Calculated properties

[rev-vdW-DF2] reaction MoCp(CO)(NO)* → MoCp(NO)* + CO* on Mo(110): Mo-C distance in the transition state (breaking bond) = 2.98 Å, magnitude of the transition state's imaginary frequency (rigid slab) = 49 cm-1, net Bader charge on the adsorbate in the transition state = -1.62 e, zero-point correction to the forward barrier = 0.00 eV
[rev-vdW-DF2] fragmentation of surface-bound Mo(NH)(CO)2 into surface-bound Mo(NH)(CO) and CO on the (001) face of beta-Mo2N terminated by molybdenum and nitrogen: Mo-C distance in the transition state (breaking bond) = 2.58 Å, magnitude of the transition state's imaginary frequency (rigid slab) = 15 cm-1, net Bader charge on the adsorbate in the transition state = -2.06 e, zero-point correction to the forward barrier = -0.04 eV
[rev-vdW-DF2] the reaction Mo(cyclo[CCHCHCHCHCH])(C6H6)* → Mo(C6H6)* + cyclo[CCHCHCHCHCH]* on Si-terminated Mo3Si(110): Mo-C distance in the transition state (breaking bond) = 3.04 Å, magnitude of the transition state's imaginary frequency (rigid slab) = 91 cm-1, net Bader charge on the adsorbate in the transition state = -0.29 e, zero-point correction to the forward barrier = -0.02 eV